First-principles data

LuScN2 (C2/m, #12) was studied in PBEsol (remark: without LO-TO splitting), where its highest optical phonon frequency at Γ equals 638 cm-1.
chalcopyrite magnesium germanium arsenide was studied in r²SCAN (remark: without LO-TO splitting), where its highest optical phonon frequency at Γ equals 293 cm-1.
InGa4Sb5 (R3m, #160) ((0001)-plane biaxial strain: +2.4%, cell clamped out of plane) was studied in CHGNet 0.3.0 (machine-learned potential) (remark: without LO-TO splitting), where its highest optical phonon frequency at Γ equals 157 cm-1.
CoCu5 (Cmmm) was studied in EAM (force field) (remark: without LO-TO splitting), where its highest optical phonon frequency at Γ equals 285 cm-1.
Within HSE06, ScTiCuGa (P4mm, #99) (remark: without LO-TO splitting) is found to have a highest optical phonon frequency at Γ of 252 cm-1.
Within PBEsol, PrNiB2 (Amm2) (on the lattice of PrNiC2) (remark: without LO-TO splitting) is found to have a highest optical phonon frequency at Γ of 1097 cm-1.
Within PET-OMat-S (machine-learned potential), KMg2Cd2Sb3 (R-3m, #166) (remark: without LO-TO splitting) is found to have a highest optical phonon frequency at Γ of 267 cm-1.
Within PET-OMat-S+D3(BJ) (machine-learned potential), Mg2Sc2S2Se3 (P-3m1, #164) (with the lattice vectors of Mg2Ga2S2Se3) (remark: without LO-TO splitting) is found to have a highest optical phonon frequency at Γ of 497 cm-1.
Within PBEsol, PtCu3 (R-3m, #166) (remark: without LO-TO splitting) is found to have a highest optical phonon frequency at Γ of 260 cm-1.
MgGa2HfO6 (R3, #146) was studied in MACE-MPA-0 (machine-learned potential) (remark: without LO-TO splitting), where its highest optical phonon frequency at Γ equals 659 cm-1.
CsLiSnBr4Cl2 (C2, #5) (under biaxial strain of -3% in the (001) plane) was studied in PBEsol (remark: without LO-TO splitting), where its highest optical phonon frequency at Γ equals 304 cm-1.
Within rigid-ion Morse (force field), Sr2ZnO3 (Pnma, #62) (remark: without LO-TO splitting) is found to have a highest optical phonon frequency at Γ of 595 cm-1.
SrMgAu2In2 (P-3m1) was studied in HSEsol (remark: without LO-TO splitting), where its highest optical phonon frequency at Γ equals 195 cm-1.
Within PBEsol, Mn5Si (Cmmm) (at 8 GPa) (remark: without LO-TO splitting) is found to have a highest optical phonon frequency at Γ of 412 cm-1.
Within PBEsol, Ga8P4As3Sb (P3m1) (on the lattice of In8P4As3Sb) (remark: without LO-TO splitting) is found to have a highest optical phonon frequency at Γ of 282 cm-1.
ScNi2Si2 (I4/mmm, #139) was studied in r²SCAN (remark: without LO-TO splitting), where its highest optical phonon frequency at Γ equals 463 cm-1.
Within PBEsol, Sr6AuN (C2/m, #12) (remark: without LO-TO splitting) is found to have a highest optical phonon frequency at Γ of 252 cm-1.
Cd4Hg3S6Se (R3m, #160) (at 1 GPa) was studied in r²SCAN (remark: without LO-TO splitting), where its highest optical phonon frequency at Γ equals 298 cm-1.
Within PBEsol, BeCd2Zn5Te8 (R3m, #160) (remark: without LO-TO splitting) is found to have a highest optical phonon frequency at Γ of 469 cm-1.
Ge2BiInTe5 (Cm, #8) was studied in PET-OMat-S (machine-learned potential) (remark: without LO-TO splitting), where its highest optical phonon frequency at Γ equals 170 cm-1.
Zr3NiO (Cmcm, #63) (under biaxial strain of +0.75% in the (010) plane) was studied in r²SCAN (remark: without LO-TO splitting), where its highest optical phonon frequency at Γ equals 415 cm-1.
Within SOGGA11, CdHg4STe4 (Imm2, #44) (remark: without LO-TO splitting) is found to have a highest optical phonon frequency at Γ of 198 cm-1.
Sr2HfS4 (I4/mmm, #139) was studied in PET-OMat-S (machine-learned potential) (remark: without LO-TO splitting), where its highest optical phonon frequency at Γ equals 375 cm-1.
Within SevenNet-0 (machine-learned potential), Sn3NO4F3 (R3) (remark: without LO-TO splitting) is found to have a highest optical phonon frequency at Γ of 1276 cm-1.
Within PBEsol, Cd2Sn2S3Se (Cm, #8) (remark: without LO-TO splitting) is found to have a highest optical phonon frequency at Γ of 277 cm-1.
Within PBEsol, MgLa2Ga3 (P4/mmm, #123) (remark: without LO-TO splitting) is found to have a highest optical phonon frequency at Γ of 216 cm-1.
LaRh2In2B (P4/mmm, #123) (with the lattice vectors of LaCo2In2B) was studied in r²SCAN (remark: without LO-TO splitting), where its highest optical phonon frequency at Γ equals 523 cm-1.
Pt5GaP (P4/mmm, #123) (-1.5% [110] uniaxial strain) was studied in HSE06 (remark: without LO-TO splitting), where its highest optical phonon frequency at Γ equals 370 cm-1.
Ta3Cr (P4/mmm, #123) (under biaxial strain of -2% in the (100) plane) was studied in HSE06 (remark: without LO-TO splitting), where its highest optical phonon frequency at Γ equals 276 cm-1.
Within r²SCAN+rVV10, Hf2Sn2PtS10 (P-3m1, #164) (remark: without LO-TO splitting) is found to have a highest optical phonon frequency at Γ of 370 cm-1.
Within r²SCAN+SOC, V2Pd (Fmmm, #69) (remark: without LO-TO splitting) is found to have a highest optical phonon frequency at Γ of 311 cm-1.
TaPt5 (Cmmm, #65) (at 4 GPa) was studied in r²SCAN (remark: without LO-TO splitting), where its highest optical phonon frequency at Γ equals 185 cm-1.